Calculated properties

Formula, Space group, Case, Functional, Result
CuO, P42/mmc, "(101) surface, 5.0 Å film", PBE+D3(BJ), density of states within about 0.2 eV of the Fermi level 0.589 states/eV per atom
trigonal AuAlTe2, P3m1, -, DFT (r2SCAN), density of states within about 0.2 eV of the Fermi level 0.218 states/eV per atom; mean Fermi velocity 3.111 10⁵ m/s
(11-20)-oriented hexagonal HfTiN2 surface, P-6m2, 4.5 Å thin film, DFT-PBE, density of states within about 0.2 eV of the Fermi level 0.657 states/eV per atom
(1 1 0)-oriented tetragonal Co2GaAl surface, P4/mmm, 8.0 Å thin film, revPBE, density of states within about 0.2 eV of the Fermi level 0.711 states/eV per atom